Simulation summary

When Cl6In2LaNa in R3 is calculated with HSE06, the E_form is -1.8 eV/atom.